* orthorhombic Zr<sub>3</sub>Nb<sub>3</sub>Ga<sub>2</sub> intermetallic (Pmm2, no. 25): DFT-PBEsol heat of formation -0.23 eV/atom
* cubic potassium fluoride KF (Fm-3m, no. 225), +1% uniaxial strain parallel to [001]: GW (G₀W₀@LDA) calculated band gap E<sub>g</sub> 10.16 eV [measured: unstrained KF (rocksalt, Fm-3m): band gap = 10.7 eV]
* rhombohedral zirconium hafnium carbide ZrHfC<sub>2</sub> (R-3m, no. 166): DFT-r2SCAN (remark: without LO-TO splitting) highest-frequency Γ mode without LO–TO splitting 688 cm⁻¹
* monoclinic MgInSe<sub>2</sub>I (P2/m, no. 10): PET-OMat-S+D3(BJ) (machine-learned potential) minimum optical phonon frequency ω<sub>min</sub> at the Γ point (imaginary modes negative) 38.27 cm⁻¹
* trigonal indium scandium nitride InScN<sub>2</sub> (P3m1, no. 156): DFT-r2SCAN elastic stiffness constant C<sub>13</sub> 114.9 GPa, elastic stiffness constant C<sub>33</sub> 130.2 GPa, elastic stiffness constant C<sub>44</sub> 62.65 GPa
* TiSiC2 (P63mc): DFT-PBE conduction-band effective mass 0.71 m₀
* trigonal Hf<sub>2</sub>Zr intermetallic (P-3m1, no. 164), pressure: 1 GPa: DFT-PBEsol density of states N(E) averaged over approximately E<sub>F</sub> ± 0.2 eV 0.868 states/eV per atom
* rhombohedral gallium aluminum phosphide GaAlP<sub>2</sub> (R3m, no. 160), biaxial ε<sub>∥</sub> = +1.5%, (0001) plane: GFN1-xTB (tight binding) total energy per atom referenced to zero strain 4.554 meV/atom, average in-plane stress (tensile positive) 2.172 GPa
* ε-TiH<sub>2</sub> (I4/mmm, no. 139), biaxial ε<sub>∥</sub> = +1.6%, (001) plane: vdW-DF2 density of states N(E) averaged over approximately E<sub>F</sub> ± 0.2 eV 0.443 states/eV per atom, average v<sub>F</sub> 2.304 10⁵ m/s, total energy per atom referenced to zero strain 0.904 meV/atom, average in-plane stress (tensile positive) 2.326 GPa
* monoclinic scandium rhodium cobalt phosphide ScRh<sub>3</sub>Co<sub>3</sub>P<sub>4</sub> (Pm, no. 6): PET-OMat-S (machine-learned potential) heat of formation -0.82 eV/atom
* 15R-SiC (R3m, no. 160), +1.5% [0001]/[11-20] shear strain: DFT-PBEsol harmonic average of the effective mass of holes over crystal directions 0.688 m₀, total energy per atom referenced to zero strain 1.151 meV/atom, stress in shear 2.375 GPa [measured: unstrained SiC (α, P63mc): hole mass = 1 m_e (weighted average)]
* α-SnO (P4/nmm, no. 129): PBE+D3(BJ) minimum optical phonon frequency ω<sub>min</sub> at the Γ point (imaginary modes negative) 110.9 cm⁻¹
* trigonal Zn<sub>3</sub>S<sub>2</sub>Se (P3m1, no. 156): DFT-r2SCAN heat of formation -0.93 eV/atom
* Sn<sub>2</sub>GeCdO<sub>4</sub>, sheet: HSE06@PBE (remark: doubtful) VBM depth below vacuum 5.14 eV
* CsCeO2 (P4/mmm), +1% uniaxial strain along [001]: DFT (LDA) cell parameter a 4.374 Å, c-axis lattice parameter 4.477 Å, density ρ 5.913 g/cm^3, avg. NN distance r<sub>NN</sub> 2.423 Å, minimum first-shell distance around Ce 2.187 Å, longest Ce bond length in the first coordination shell 2.187 Å
* tetragonal BaTaPO<sub>2</sub> (P4/mmm, no. 123): MACE-MPA-0 (machine-learned potential) elastic stiffness constant C<sub>44</sub> 37.92 GPa, Poisson's ratio (Voigt–Reuss–Hill average) 0.280, polycrystalline longitudinal sound velocity 5.277 km/s, v<sub>t</sub> (polycrystal) 2.919 km/s, elastic Debye temperature θ<sub>D</sub> 372.0 K